DFT results

Formula	Case	Method	Remark	Tilt angle of the tails relative to the surface normal [°]
(110) face of bare molybdenum	ordered monolayer of the phosphonic acid C10H6F17O3P (R-PO(OH)2 → RPO3H* + ½ H2, R = 1H,1H,2H,2H-perfluorodecyl), molecules packed at 2.86 per nm², 1 to a cell	rev-vdW-DF2	this kind of calculation missed its lab check; such tilts were far too large	45